First-principles data

Within DFT (r2SCAN), Al4GeSb2Se [I-42m] is found to have an enthalpy of formation of -0.33 eV per atom.